## Ni3Zn in Pm-3m, #221
MACE-MPA-0 (machine-learned potential) results
remark: without LO-TO splitting
maximum zone-center phonon frequency (no LO-TO splitting): 253 1/cm